Computed values

1. elementary step CCN* + * → CN* + C* on Rh(211): harmonic transition-state theory on r2SCAN+rVV10//rev-vdW-DF2 (remark: the same calculation in rev-vdW-DF2 missed its lab check on barriers; the slab's lower magnetic state isn't used) lg(k$_{fwd}$/s⁻¹) at 200 °C 5.6, lg(k$_{fwd}$/s⁻¹) at 300 °C 6.8, lg(k$_{fwd}$/s⁻¹) at 400 °C 7.7, log10 of the site-normalized backward rate constant in s⁻¹ at unit coverages, 300 °C -4.4
2. wurtzite AlN (P63mc), C on N's site, charge +1, spin 1, about C1 symmetry: HSE06 total net spin on aluminum atoms 0.21 electrons, total net spin on carbon atoms 1.24 electrons, total net spin on nitrogen atoms 0.54 electrons
3. acid dissociation [Zn(C$_3$H$_3$O$_4$)(H$_2$O)$_5$]⁺(aq) ⇌ [Zn(C$_3$H$_2$O$_4$)(H$_2$O)$_4$](aq) + H$_2$O + H⁺(aq), ligand, in any protonation state: malonate: DLPNO-CCSD(T)/CBS//B3LYP-D4 plus ωB97M-V/SMD solvation with no outer waters and a literature proton hydration energy (remark: the same calculation in ωB97M-V/SMD missed its lab check; the method's mean absolute error on like measurements is 4.4 log units) dissociation constant (pKa, 25 °C) 0.2
4. the gas-phase reaction ZrF3 → ZrF2 + F: a collision-limit estimate on r2SCAN-D4//PBE0-D3(BJ) with Lindemann falloff (remark: not checked against measurements; a ground state's spin is unsure) log10 of the upper-bound rate coefficient in s⁻¹ (300 °C, 100 Pa N$_2$ buffer gas) -46.4
5. bilayer of a-HfO$_2$ on top of a-SiO$_2$, O atom (bonded to 2 Si at 1.63 Å with an angle of 130°; 5.9 Å into the amorphous SiO2 from the interface) in a stack: HSE06 ΔSCF (remark: atoms' shifts narrowly missed their lab check; one small model of the interface; includes this model's interface dipole) O 1s XPS peak shift towards higher binding energy from the average position inside the amorphous HfO$_2$ 1.87 eV
6. aqueous cleavage of the Si-N bond of Si(OH)2-NH in the ring Si(OH)2NH(SiH2NH) (a cluster model of silicon nitride) by HF with H3O⁺, 3 further explicit waters, etchant at 1 mol/L, its parts already together, associative path: ωB97M-V/SMD//B3LYP-D4 (remark: this method missed its lab check; ωB97M-V's Si-N barriers are far below those from measured etch rates) gas-phase electronic contribution to the activation free energy at 25 °C -27.9 kJ/mol, continuum solvation correction ΔΔG_solv to the free-energy barrier at 25 °C 36.7 kJ/mol, ZPE contribution to ΔG‡ at 25 °C -1.7 kJ/mol, ΔH$_{therm}$ contribution to ΔG‡(25 °C) -1.7 kJ/mol, entropy correction (-TΔS) to the Gibbs activation energy at 25 °C 3.7 kJ/mol
7. wurtzite GaN (P63mc), interstitial F, charge +1, C1 symmetry, local vibrational mode: the highest of 2, mainly a stretch of N-F: HSE06 at r2SCAN's lattice (remark: may lie within the host's longitudinal optical band) ω$_{harm}$ 887 cm-1
8. diamond cubic Si, N substitutional paired with H at an interstitial site, charge 0, C3v symmetry: PBEsol at r2SCAN's lattice defect bond length d_H-Si from a single-k-point calculation in the 64-site supercell 1.501 Å, N–Si separation averaged over 3 neighbours of the defect's nitrogen atom (64-site supercell, single-k-point sampling) 1.845 Å
9. NO adsorbed on hydroxylated hexagonal La2O3(0001), with 10.0 OH per nm², coverage 0.83 per nm², intact: r2SCAN+rVV10 (remark: not checked against measurements; one of several forms of this termination; the surface is metastable, as it has a lower form) adsorbate binding energy E$_b$ (more negative = stronger binding) -0.42 eV
10. gaseous SnMe2(SiH3)⁺, singlet, cation of: dimethyl(silyl)tin: ωB97X-D3(BJ) E$_{ZPE}$ 2.641 eV
11. dissociation of SiOC(CH$_3$)(CHC(CH$_3$)(O))* into acac* and Si* on Ir(211), acac: acetylacetonate: RPBE//rev-vdW-DF2 (remark: a much lower path may exist; an earlier saddle may be higher; no saddle, and the path may rise further) energy barrier of the proposed pathway from the adsorbed reactant 1.28 eV
12. (0001)-oriented α-Al$_2$O$_3$ with a hydroxylated surface (5.1 terminal and 5.1 bridging OH sites/nm²), band of the Al-O stretch of OH bonded to Al (mixed with the motion of the slab's own bonds; 7 modes per cell), 1.4 nm² cell: r2SCAN+rVV10 (remark: such values missed their lab check in r2SCAN+rVV10) intensity-weighted average harmonic wavenumber 877 cm-1, harmonic wavenumber with deuterium substituted for hydrogen 891 cm-1
13. OH-terminated amorphous HfO$_2$ (6.7 OH nm⁻²), reaction OH* + SiMe3(NHSiMe3) → hmds* + H2O (SiMe3(NHSiMe3) = hexamethyldisilazane), 1.19 nm² cell, gas at 10 Pa: transition-state theory on rev-vdW-DF2//r2SCAN+rVV10 (remark: this method missed its lab check on sticking probabilities; one patch of a glass that a learned potential made; with estimated vibrations) log10 of the forward rate constant from the adsorbed state (s⁻¹) at 250 °C 2.0
14. rutile TiO2 with 4 In for Ti and 4 Sb for Ti in 8 formula units, lowest arrangement found, stress-free, space group P-421m: r2SCAN+rVV10 (remark: not checked against measurements) avg. bond distance for In 2.143 Å, smallest nearest-neighbor distance around In 2.095 Å, effective number of nearest neighbors around In 5.9, maximum In displacement from the ideal position 0.02 Å, avg. bond distance for Sb 1.992 Å, smallest nearest-neighbor distance around Sb 1.958 Å
15. bare Cu(111), reaction ethanedithiol → C2H5S2* + H* (by S-H scission; ethanedithiol = 1,2-ethanedithiol), 0.88 nm² cell, gas at 10 Pa: transition-state theory on r2SCAN+rVV10 (remark: this method missed its lab check on sticking probabilities) Arrhenius activation energy referenced to the adsorbed state at 250 °C 0.21 eV, log10 A (s⁻¹), reaction from the adsorbed state, 250 °C 12.8, log10 of the forward rate constant from the adsorbed state (s⁻¹) at 250 °C 10.8, log10(k$_{rev}$/s⁻¹) at 250 °C 1.7, log10 of the reaction probability at 250 °C 0.0
16. In-Ga-O in the amorphous phase (In:Ga at. ratio 1:5), O atom (neighbours Ga at 1.83 Å (which has 3 O), Ga at 1.84 Å (4 O), In at 2.16 Å (5 O); 3.55 Å from the defect) at an O vacancy holding one H (charge 0; as H on metal; the missing O was bonded to 3 Ga; nearest metals Ga at 1.8 Å, Ga at 2.0 Å, Ga at 2.7 Å, Ga at 3.1 Å and Ga at 3.4 Å): LAK on r2SCAN geometries (remark: not checked against measurements; a learned potential made the glass; this form is never the stable one in HSE06) isotropic ¹⁷O hyperfine constant a$_{iso}$ -87.0 MHz, principal value of A(¹⁷O) with the smallest magnitude -75.0 MHz, ¹⁷O hyperfine principal value (intermediate in magnitude) -75.0 MHz, ¹⁷O HFC tensor principal value of greatest magnitude -112 MHz